DFT-PBE gives BiSb (P2_1/m) a shortest interatomic contact of 2.951 Å.
DFT-PBEsol gives InGa2Al3As6 (Cm) a shortest interatomic contact of 2.443 Å.